{"compound": "Mg₄AlB₁₀", "space_group": "P6/mmm", "method": "r2SCAN", "formation enthalpy [eV/atom]": -0.18}